Compound & Symmetry & Functional & Result \\
\hline
Hf2Zr2C3 & C2/m, monoclinic & r2SCAN & N(E_F) with SOC 0.30 per eV per atom; E_coh (SOC) 7.53 eV per atom \\
NaAm5Se8 & I-4, tetragonal & r²SCAN+rVV10 & plasma frequency 0.88 eV; RMS Fermi velocity 0.86 ×10⁵ m/s; ρλ 60.8 ×10⁻¹⁶ Ω m²; lowest plasma frequency ω_p 0.79 eV; largest principal value of ω_p 0.93 eV; ρλ product along the best axis 56.6 ×10⁻¹⁶ Ω m² \\
TiAgB & R3m, rhombohedral & r2SCAN & reflectivity at 450 nm 35 %; reflectivity at 550 nm 53 %; reflectivity at 633 nm 58 %; reflectivity at 650 nm 61 % \\
Tl2ZnBr4 & P2_1/m, monoclinic & r²SCAN+rVV10 & centre of gravity of the occupied Br 4p states with respect to the top of the valence band -1.58 eV \\
C23H16 & P2_1, monoclinic & r²SCAN+rVV10 & ⟨V_Bader⟩(C) 10.8 Å³; ⟨V_Bader⟩(H) 6.8 Å³ \\
Ca2Au4ZnSi3 & P-4m2 & r2SCAN & hyperbolic window width 0.00 eV; average interband contribution to Im(ε) in the 800–2500 nm range 26 \\
Y2CoCuC & P4/mmm & r2SCAN & average interband contribution to Im(ε) in the 800–2500 nm range 23 \\
Zr4CoNiSb2 & Pm, monoclinic & r2SCAN & largest sphere-integrated spin magnetisation 1.25 Bohr magnetons \\